Calculated properties

substitutional Re on the W site in amorphous W36Si14N50, mean over sites by PBEsol on r²SCAN geometries (remark: not checked against measurements; a learned potential made the glass; some hops don't start from their lowest state; the electronic state varies in some hops; sites were chosen for an easy hop of the host's atom) → vacancy-assisted diffusion activation energy measured from the W self-diffusion value (difference of migration barriers, less the binding to the vacancy) 0.41 eV